{"compound": "hexagonal manganese", "space_group": "P63/mmc, No. 194", "system": "(0001) slab, 5.9 Å thick layer", "method": "PBEsol", "surface energy [J/m²]": 3.20}
{"compound": "rhombohedral CaCrLa2O6", "space_group": "R-3, No. 148", "system": "Al-on-Cr substitution, 1 in every 4 substituted", "method": "PBEsol", "mean density of states in a window of roughly ±0.4 eV centred on EF [states/eV per atom]": 0.292, "spin polarisation in the vicinity of the Fermi level [%]": 100, "total spin magnetic moment of the cell [μB]": 5, "maximum local spin moment [μB]": 1.435}
{"compound": "tetragonal Pd14SnZr", "space_group": "P4/mmm, No. 123", "method": "r2SCAN-L", "mean density of states in a window of roughly ±0.4 eV centred on EF [states/eV per atom]": 0.974}
{"compound": "orthorhombic CaSn10Sr5", "space_group": "Amm2, No. 38", "method": "LAK", "remark": "doubtful: it includes the strain energy of another functional's geometry", "E_form [eV/atom]": -0.45}